{"compound": "C21H16O3", "space_group": "P21", "method": "r²SCAN+rVV10", "electron DOS effective mass [m0]": 10, "conduction band effective density of states N_c at 300 K [cm^-3]": 8.3e+20, "energy separation to the next conduction band [eV]": 0.00, "effective hole mass [m0]": 10, "effective hole mass for density of states calculations [m0]": 7.0, "VB effective density of states at 300 K [cm^-3]": 4.6e+20}